A two-dimensional structure of GaInS2 (double layer, interlayer rotation 180°, S at the In top site) was studied in HSE06@PBE, where its calculated direct gap Eg,dir equals 2.326 eV. Within DFT (PBEsol), a two-dimensional structure of thallium(I) oxide (double layer, interlayer rotation 180°, Tl–Tl eclipsed across the interface) is found to have a calculated direct gap Eg,dir of 0.369 eV. A sheet of In2SeS (two layers, parallel, Se over S) was studied in hybrid DFT (HSE06), where its calculated direct gap Eg,dir equals 2.206 eV. A two-dimensional structure of indium monosulfide (bilayer, one layer rotated by 180°, S at the hollow site) was studied in hybrid DFT (HSE06), where its calculated direct gap Eg,dir equals 2.193 eV. Within vdW-DF, a two-dimensional structure of WSSe (two monolayers in the same orientation, selenium above tungsten) is found to have a calculated direct gap Eg,dir of 0.865 eV. A sheet of SbGaSe2S (two layers, parallel, Se over Se) was studied in HSEsol, where its calculated direct gap Eg,dir equals 1.375 eV. Within HSE06@PBE, a sheet of SnSb2Te4 (two layers, turned 180°, Te over Sb) is found to have a calculated direct gap Eg,dir of 0.592 eV. A two-dimensional structure of indium monoselenide was studied in HSE06@PBE, where its calculated direct gap Eg,dir equals 2.374 eV. Within hybrid DFT (HSE06), a sheet of ZrS2 (two layers, turned 180°, S over Zr) is found to have a calculated direct gap Eg,dir of 2.530 eV. A two-dimensional structure of hafnium diselenide (bilayer, parallel stacking, Se over Se) was studied in PBE0@PBE, where its calculated direct gap Eg,dir equals 3.083 eV. A two-dimensional structure of platinum diselenide was studied in hybrid DFT (HSE06), where its calculated direct gap Eg,dir equals 2.259 eV. Within HSE06@PBE, a two-dimensional structure of Ga2SeS (bilayer, one layer rotated by 180°, S at the hollow site) is found to have a calculated direct gap Eg,dir of 2.524 eV. A two-dimensional structure of ZnSnSe2 (double layer, interlayer rotation 180°, Se–Se eclipsed across the interface) was studied in DFT (LDA), where its calculated direct gap Eg,dir equals 0.710 eV. Within HSE06@PBE, a two-dimensional structure of gallium selenide (bilayer, one layer rotated by 180°, Se at the hollow site) is found to have a calculated direct gap Eg,dir of 2.235 eV. Within PBE+D3(BJ), a two-dimensional structure of WSTe (bilayer, one layer rotated by 180°, S at the hollow site) is found to have a calculated direct gap Eg,dir of 0.552 eV. A two-dimensional structure of molybdenum diselenide (double layer, interlayer rotation 180°, Se–Se eclipsed across the interface) was studied in hybrid DFT (HSE06), where its calculated direct gap Eg,dir equals 2.150 eV. Within hybrid DFT (HSE06), a two-dimensional structure of GeBrI is found to have a calculated direct gap Eg,dir of 3.563 eV. Within HSEsol, a two-dimensional structure of BiSbSe2Te (bilayer, parallel stacking, Se over Se) is found to have a calculated direct gap Eg,dir of 1.309 eV. Within PBEsol+D3(BJ)+SOC, a sheet of CuI (two layers, parallel, I over I) is found to have a calculated direct gap Eg,dir of 1.503 eV. A two-dimensional structure of molybdenum ditelluride (double layer, interlayer rotation 180°, Te–Te eclipsed across the interface) was studied in DFT (LDA), where its calculated direct gap Eg,dir equals 1.118 eV. Within DFT (r2SCAN), a two-dimensional structure of tin diselenide (2L, θ = 0°, Se aligned over a deeper Se atom) is found to have a calculated direct gap Eg,dir of 1.224 eV. A two-dimensional structure of WSeTe (double layer, interlayer rotation 180°, Se at the Te top site) was studied in PBE+D3(BJ), where its calculated direct gap Eg,dir equals 0.931 eV. Within SCAN, a two-dimensional structure of tungsten disulfide (bilayer, parallel stacking, S over S) is found to have a calculated direct gap Eg,dir of 1.957 eV. Within rev-vdW-DF2, a sheet of PbSe (two layers, parallel, Pb over Se) is found to have a calculated direct gap Eg,dir of 0.595 eV. A two-dimensional structure of PtSSe (double layer, interlayer rotation 180°, Se–Se eclipsed across the interface) was studied in PBE+D3(BJ), where its calculated direct gap Eg,dir equals 1.140 eV. Within HSE06@PBE, a sheet of AsSbSe2Te (two layers, parallel, Se over As) (remark: doubtful) is found to have a calculated direct gap Eg,dir of 0.960 eV. Within r²SCAN+rVV10, a two-dimensional structure of molybdenum disulfide (bilayer, parallel stacking, S over S) is found to have a calculated direct gap Eg,dir of 1.891 eV. Within DFT (PBE), a two-dimensional structure of GeBi2Te4 is found to have a calculated direct gap Eg,dir of 1.232 eV. A two-dimensional structure of bismuth sulfide (bilayer, parallel stacking, S over S) was studied in HSE06+D3(BJ), where its calculated direct gap Eg,dir equals 1.663 eV. A two-dimensional structure of Ga2TeSe (parallel-stacked bilayer with Se in the hollow position) was studied in HSE06@PBE, where its calculated direct gap Eg,dir equals 1.581 eV. Within HSE06@PBE, a sheet of InTe is found to have a calculated direct gap Eg,dir of 2.356 eV. Within vdW-DF2, a two-dimensional structure of HfSeTe (bilayer, parallel stacking, Te over Te) is found to have a calculated direct gap Eg,dir of 0.790 eV.